First-principles data

According to harmonic transition-state theory on rev-vdW-DF2, the reaction Sc(C2H4)Cp2* → ScCp2* + C2H4* on Al/Sc-terminated Al3Sc(111) (remark: this method missed its lab check on barriers; an earlier saddle may be higher; no saddle was found on the path) has a log10 of the rate constant of the forward reaction in s⁻¹ at 200 °C of 11.2, a log10 of the rate constant of the forward reaction in s⁻¹ at 300 °C of 11.6, a log10 of the rate constant of the forward reaction in s⁻¹ at 400 °C of 11.8 and a log10 of the reverse rate constant in s⁻¹ at 300 °C, per site at unit coverages of 8.0. At the r²SCAN+rVV10//rev-vdW-DF2 level, CH$_2$CHCH(a) → CHCHCH(a) + H(a) on the Rh(211) facet (remark: the same calculation in rev-vdW-DF2 missed its lab check; the slab's lower magnetic state isn't used) shows a forward activation barrier from the adsorbed reactant of 0.40 eV. At the PBEsol on r²SCAN geometries level, Mn solute in titanium trialuminide in I4/mmm (chemical-potential range limited by precipitation of the pure elements or by vacancies forming spontaneously, without other compounds as competing phases) (remark: the same calculation in r2SCAN missed its lab check; this route is in doubt) shows an activation energy for Al-vacancy-mediated diffusion at equilibrium under Ti-rich conditions, referenced to the most stable site of 2.75 eV and an Al-rich equilibrium activation enthalpy of diffusion via V_Al, with its most stable site as the zero of energy of 4.88 eV. According to r2SCAN meta-GGA, interstitial N at the metastable form of the coincidence interface of Al-terminated θ-CuAl2(001) with Ta-terminated WC-type TaN(0001) (one solute atom per 1.08 nm², matched at 3:15 surface cells, rotated by 15°, TaN strained by 0.1% and -3.7%) (remark: this method missed its lab check; an idealized interface, with no sites tried inside the TaN; the clean interface may be only metastable; the host has moments that may be an artifact; the conductor would break within itself first; the fracture surfaces are metastable) has a Rice-Wang change in cleavage work per impurity atom (negative when embrittling), impurity left on the CuAl$_2$ side of the cleaved interface of 0.27 eV and a segregation-induced change in W$_{sep}$ per unit area (solute staying on the CuAl$_2$ fracture surface) of 0.04 J/m². At the DFT (PBEsol) level, polar orthorhombic (Pca21) Hf0.5Zr0.5O2 with La on 6.25% of the cation sites and compensating vacancies on 1.56% of the O sites (clamped to the polar phase's (111) plane at -2% biaxial strain, in its own lowest orientation, one quasi-random Hf15Zr15La2O63 cell) (remark: not checked against measurements) shows a theoretical band-gap energy (counting any defect levels) of 3.7 eV. At the a collision-limit estimate on PBE0-D3(BJ) level, the gas-phase reaction AlCl2(Me-amd) → AlCl(Me-amd) + Cl (Me-amd: N,N'-dimethylacetamidinato) (remark: not checked against measurements; a structure keeps a stray imaginary mode) shows an upper limit of log10 k∞ (k∞ in s⁻¹) at 200 °C of -39.0, an upper limit of log10 k∞ (k∞ in s⁻¹) at 300 °C of -29.2 and an upper limit of log10 k∞ (k∞ in s⁻¹) at 400 °C of -22.3. At the r²SCAN+rVV10 level, a free-standing (110) slab of tetragonal (P42/nmc) Hf$_{0.5}$Zr$_{0.5}$O$_2$ with 6 cation layers (3.6 x 3.6 x 5.2 Å reference cell for hkl, interleaved Hf and Zr planes, uncovered surfaces) (remark: not checked against measurements; it may have no barrier to the lower form; only metastable) shows a specific surface energy (mean of both faces) of 2.2 J/m², an energy above the bulk monoclinic (P21/c) polymorph of 693.1 meV per cation, an E − E$_{min}$ (E$_{min}$: lowest energy found for this film) of 175 meV per cation and a magnitude of the vacuum potential step across the slab of 0.01 eV. According to PBE0-D3(BJ), the gas-phase reaction Zn(NiPr2)2 → Zn(NiPr2) + NiPr2 has a Zn-N bond distance to the departing ligand in the reactant complex of 1.804 Å, an overall Wiberg-Mayer bond order between the leaving ligand and the rest of the complex of 0.53, a relaxed force constant of the dissociating bond of 340 N/m, a net Bader charge on the leaving group in the reactant of -0.53 e and an electronic bond dissociation energy without fragment relaxation of 314 kJ/mol. At the DFT-LDA level, monoclinic (P21/c) HfO2 with Lu on 6.25% of the cation sites and compensating vacancies on 1.56% of the O sites (stress-free, one quasi-random Hf30Lu2O63 cell) (remark: not checked against measurements) shows a mean optical dielectric constant of 4.92. At the optB88-vdW//rev-vdW-DF2 level, the elementary step CNC(CH3)NCHO* + O* → CNC(CH3)NCO* + OH* on Ir(111) (remark: the same calculation in rev-vdW-DF2 missed its lab check) shows a ΔE‡ from the separately adsorbed reactants of 2.23 eV. At the r2SCAN meta-GGA level, the Ga vacancy at the Ga core of the 30° Shockley partial in GaAs in F-43m (Burgers vector 1/6⟨112⟩, line along ⟨110⟩, glide plane (111), core structure: glide set, with its core atoms paired along the line, one defect per 16.0 Å of line) (remark: this method missed its lab check in Si; includes the potential of a charged line, which depends on the cell) shows a binding energy to the dislocation (positive = attractive) at a Fermi level 0.18 eV above the VBM of 2.21 eV and a binding energy to the dislocation (positive = attractive) at a Fermi level 0.88 eV above the VBM of 0.86 eV. According to HSE06-D3(BJ) on r²SCAN+rVV10 geometries, the AbA CbC configuration of the heterobilayer formed by H-WSTe (bottom-up atomic sequence S/W/Te) over WSe$_2$ (stacking order: bottom → top, anions: uppercase, in-plane lattices: strained to match) (remark: not checked against measurements) has a potential step (top vacuum minus bottom vacuum) of 1455.5 mV. At the HSE06 hybrid DFT level, an O vacancy with 2 Al in place of Zr and Hf beside it near the interface of orthorhombic Hf0.5Zr0.5O2(100) on amorphous SiO2 (0.7 Å from interface 1, on the orthorhombic Hf$_{0.5}$Zr$_{0.5}$O$_2$ side) (remark: one site in one model; shallow levels aren't counted; includes a wider rearrangement of the stack) shows a preferred charge state with E$_F$ at the top of the valence band of orthorhombic Hf$_{0.5}$Zr$_{0.5}$O$_2$ of 0.00 e and a thermodynamically stable charge state at E$_F$ = E$_{CBM}$ of orthorhombic Hf$_{0.5}$Zr$_{0.5}$O$_2$ of -2 e. At the r2SCAN meta-GGA level, an O atom (bonded to 2 Ga and 1 Zn; 2.53 Å from the defect) at an O vacancy (charge +2; the missing O was bonded to 2 Ga and 1 Zn; nearest metals Zn at 1.8 Å, Ga at 2.2 Å, Ga at 2.3 Å, Zn at 2.9 Å and Zn at 3.4 Å) in amorphous-phase InGaZnO$_4$ (remark: such values missed their lab check; a learned potential made the glass) shows a ¹⁷O quadrupole coupling constant (C_Q) of 4.47 MHz and an EFG asymmetry parameter η of 0.65. According to r²SCAN+rVV10, monoclinic Hf$_{0.5}$Zr$_{0.5}$O$_2$, space group P21/c, doped with strontium (3.12% of cation sites) and containing 1.56% compensating oxygen vacancies (unstressed, disorder represented by a single Zr$_{16}$Hf$_{15}$SrO$_{63}$ quasirandom cell) has a mass per unit volume of 7.779 g/cm^3 and an effective phonon frequency of the polar modes of 341 cm⁻¹. According to a collision-limit estimate on PBE0-D3(BJ), the gas-phase reaction Ir(MeCp)(CO)2 → Ir(MeCp)(CO) + CO (remark: not checked against measurements; a ground state's spin is unsure) has an upper limit of log10 k∞ (k∞ in s⁻¹) at 200 °C of -14.1, an upper limit of log10 k∞ (k∞ in s⁻¹) at 300 °C of -8.4 and an upper limit of log10 k∞ (k∞ in s⁻¹) at 400 °C of -4.4. At the r2SCAN meta-GGA level, platinum dialuminide in Fm$\bar{3}$m (cubic fluorite phase, [111] tensile loading, zero lateral and shear stresses) shows a ΔV/V$_0$ at 15% tensile strain of 3.4 %. According to DFT (PBEsol), SiO2 in P3121 (α-quartz structure, in tension along [10-10], other stresses relaxed) has a Cauchy stress at 27.5% tensile strain of 40.4 GPa, a Cauchy stress at 30% tensile strain of 45.1 GPa, a Cauchy stress at 32.5% tensile strain of 49.4 GPa, a Cauchy stress at 35% tensile strain of 53.8 GPa, a Cauchy stress at 37.5% tensile strain of 57.8 GPa and a Cauchy stress at 40% tensile strain of 61.5 GPa. According to scalar-relativistic MP2, an isolated pair of neutral Kr and Cd atoms (lowest electronic state found, relative to the separate atoms) (remark: not checked against measurements) has an interaction potential at an internuclear distance of 2.8 Å of 0.464 eV, an interaction potential at an internuclear distance of 3 Å of 0.241 eV, an interaction potential at an internuclear distance of 3.25 Å of 0.092 eV and an interaction potential at an internuclear distance of 3.5 Å of 0.021 eV. At the r²SCAN+rVV10 level, H2 adsorbed on amorphous Al2O3 with 7.2 OH per nm², carrying the product of Mo(cht)(CO)3 → Mo(cht)(CO)2* + CO (in-plane cell area 1.11 nm²) (remark: one patch of a glass that a learned potential made; the slab has a lower form) shows a minimum distance between hydrogen atoms of the molecule and surface hydrogen atoms of 2.24 Å and a net Bader charge of the adsorbed molecule of 0.00 e. At the harmonic transition-state theory on RPBE//rev-vdW-DF2 level, the dissociation of SiClN(C(CH$_3$)(NCH$_3$))(CH$_3$)* into Me-amd* and SiCl* on Co/Si-terminated CoSi(100) (Me-amd: N,N'-dimethylacetamidinate) shows a log10 of the rate constant of the forward reaction in s⁻¹ at 200 °C of 12.6, a log10 of the rate constant of the forward reaction in s⁻¹ at 300 °C of 12.6, a log10 of the rate constant of the forward reaction in s⁻¹ at 400 °C of 12.6 and a log10 of the reverse rate constant in s⁻¹ at 300 °C, per site at unit coverages of 8.0. At the r2SCAN meta-GGA level, a Zn atom (neighbours O at 1.95, 1.98, 1.99 and 2.48 Å; H at 1.77 Å; nearest metal Zn at 2.89 Å; 1.77 Å from the defect) at interstitial H (charge -1; as H on metal; nearest metals Zn at 1.8 Å, In at 1.9 Å, Zn at 2.5 Å, In at 2.7 Å and Ga at 3.3 Å) in amorphous In-Ga-Zn oxide (In:Ga:Zn = 3:1:2) (remark: such values missed their lab check; a learned potential made the glass; usually not the lowest form at this charge; includes a lasting rearrangement of the glass) shows a nuclear quadrupole coupling constant C_Q of ⁶⁷Zn of 17.2 MHz and an EFG asymmetry parameter η of 0.75. According to optB88-vdW//r²SCAN+rVV10, the reaction [C2H5O]* + MoCl5 → Cl* + [C2H5O]MoCl4 at a full inhibitor layer of ethanol (bound by EtOH → C2H5O* + ½ H2; 6.7 per nm²) on bare TiN(100) slab (in-plane cell area 1.78 nm²) (remark: not checked against measurements; from a constrained structure, not a true saddle; the adsorbed precursor is ionized, so this holds only at about one per cell) has a ΔE‡ (from the adsorbed state) of 2.10 eV. According to DFT-LDA, polar orthorhombic (Pca21) Hf0.5Zr0.5O2 with Ga on 12.5% of the cation sites and Ta on 12.5% of the cation sites (stress-free, one quasi-random Hf12Zr12Ga4Ta4O64 cell, uniform polarization reversal with oxygen crossing the cation planes, through Pbcm) (remark: the same calculation in r2SCAN+rVV10 missed its lab check; real films switch at far lower fields) has an ideal coercive field from the steepest point of the switching energy profile, forward of 13.8 MV/cm and a theoretical intrinsic coercivity from the steepest slope of the polarization-reversal path, backward of 13.9 MV/cm. At the HSE06 hybrid DFT level, Cu on Zr's site in monoclinic ZrO2 in P21/c (charge 0, spin 1/2, about C1 symmetry, nucleus: Zr with 7 O at 2.04 to 2.27 Å, 4.74 Å from the atom with the most spin) (remark: hardly checked against measurements for such a metal; the isotropic part is numerically unsure by about 3 MHz; the isotropic part lacks core polarization) shows a ⁹¹Zr isotropic hyperfine coupling constant of -2.68 MHz. At the r2SCAN meta-GGA level, an O atom (neighbours Ga at 1.85 Å (which has 4 O), Ga at 1.88 Å (4 O), Zn at 2.05 Å (5 O); 2.89 Å from the defect) at an O vacancy holding one H (charge 0; as H on metal; the missing O was bonded to 1 In and 2 Ga; nearest metals In at 1.7 Å, Ga at 1.8 Å, In at 2.7 Å, Ga at 2.8 Å and Ga at 3.3 Å) in amorphous In-Ga-Zn oxide (In:Ga:Zn = 1:2:1) (remark: a learned potential made the glass; it may ionize in a larger cell; this form is never the stable one in HSE06) shows a N$_s$↑ − N$_s$↓ in the atom's PAW sphere of 0.011 electrons and a p component of the local spin magnetization in the PAW sphere of 0.056 electrons. According to r²SCAN+rVV10, Sn(NMe2)4 adsorbed on AlN(0001), with NH2 on three in four of the top Al atoms and NH3 on the rest (adsorbed as the whole molecule, 1.00 per square nanometre) (remark: not checked against measurements; the slab has an unscreened polarization field) has an energy of adsorption, negative when adsorption is favorable of -0.75 eV. At the HSE06 hybrid DFT level, O on C's site next to a vacancy of Si in 4H-SiC in P63mc (4H polytype, charge 0, spin 1, on the hexagonal site of C and the quasi-cubic site of Si, about Cs symmetry, nucleus: Si with 4 C at 1.82 to 1.90 Å, 1.82 Å from the atom with the most spin, mean of 2 alike, the lower in isotropic coupling's size of 2 such) shows a spin-up minus spin-down electron count in the atom's Voronoi cell of 0.008 electrons, a N$_s$↑ − N$_s$↓ in the atom's PAW sphere of -0.003 electrons, an integrated p spin density inside the atomic PAW sphere of -0.006 electrons and an integrated d spin density inside the atomic PAW sphere of 0.009 electrons. At the PBEsol (partly with r²SCAN force constants) + T-matrix and Boltzmann transport level, a P-for-Sn substitution (PSn) in rutile stannic oxide (charge state +1, free-carrier scattering neglected, defect concentration 1 × 10²⁰ cm⁻³, directionally averaged) (remark: the same calculation in r2SCAN missed its lab check on dopants that give free carriers; the defect's scattering is probably a little low) shows a LTC at 300 K with the defect modelled solely by changes in interatomic force constants of 30.6 W/(m K). According to DD-PBE0 on r²SCAN+rVV10 geometries, anatase TiO2 with 1 Al for Ti and 1 Cl for O in 16 formula units (lowest arrangement found, stress-free, space group P1) (remark: not checked against measurements) has a theoretical band-gap energy of 3.5 eV. At the scalar-relativistic r²SCAN level, the Ca + Ni system (two neutral atoms in free space) (best candidate found for the electronic ground state) shows an ε$_{HOMO}$(R = 0.2 Å) of -4.11 eV, an ε$_{HOMO}$(R = 0.25 Å) of -5.46 eV, an ε$_{HOMO}$(R = 0.3 Å) of -5.17 eV, an ε$_{HOMO}$(R = 0.35 Å) of -4.75 eV, an ε$_{HOMO}$(R = 0.4 Å) of -4.50 eV and an ε$_{HOMO}$(R = 0.45 Å) of -4.31 eV. At the optB88-vdW//rev-vdW-DF2 level, the reaction Ti(N(CH3)2)2Cl* → Ti(N(CH3)2)2* + Cl* on Si-terminated C54-TiSi2(111) (remark: the same calculation in rev-vdW-DF2 missed its lab check) shows a forward activation barrier from the adsorbed reactant of 0.66 eV.